According to r2SCAN, UBC (space group Cmcm) (no spin) has a density of 12.21 g/cm³, a cohesive energy of 6.92 eV/atom and a states at Fermi level of 1.096 per eV per atom.
At the HSE06 level, TlBa$_2$Cs (space group Fm$\bar{3}$m) shows a theoretical band gap of 0.00 eV.
According to r2SCAN, ZrFe$_3$Ba$_4$O$_{12}$ (space group P4/mmm) has a volume of 12.9 Å³ per atom.
According to r2SCAN+rVV10, SnCu$_2$Mn$_4$Ti (space group I4/mmm) has a net magnetic moment of 1.57 μB per atom.
At the r2SCANh level, TiPb$_2$TeO$_6$ (space group P4mm) shows a net magnetic moment of 0.00 μB per atom.
At the r2SCAN level, PdRhNi$_2$Mn$_4$ (space group I4/mmm) shows a volume of 13.1 Å³ per atom.
At the r2SCAN level, ScBeSi (space group P-6m2) shows a volume of 15.1 Å³ per atom.
At the r2SCAN+rVV10 level, ZnCuLaAs$_2$ (space group P3m1) shows a density of 6.64 g/cm³, an energy above competing phases of 7 meV/atom and a cohesive energy of 4.08 eV/atom.
According to PBE, HBO (space group R$\bar{3}$c) has a volume of 18.4 Å³ per atom.
According to PBE0, barium hexafluorohafnate (space group R$\bar{3}$) has a theoretical least direct gap of 10.27 eV and a density of 5.78 g/cm³.
At the r2SCAN+rVV10 level, RuKS$_2$ (space group C2/c) shows a theoretical band gap of 0.00 eV.
At the r2SCAN+rVV10 level, InZn$_2$CuSe$_4$ (space group I$\bar{4}$2m) shows a density of 5.57 g/cm³ and a cohesive energy of 3.30 eV/atom.